Calculated properties

gas-phase reaction Si(NMe2)3(OiPr) → SiH(NMe2)3 + Me2CO / ωB97M(2)//PBE0-D3(BJ) (remark: not checked against measurements) / enthalpy of activation, ΔH‡, at T = 298 K for one step 287.6 kJ mol⁻¹